Calculated properties

Crystal; Space group; System; Method; net spin magnetic moment per cell [μ_B]; max. atomic spin moment ms [μ_B]
Al₃GaN₄; No. 156; neutral missing Al atom (site 3 of 3), 32-atom supercell; r²SCAN; 3.001; 0.559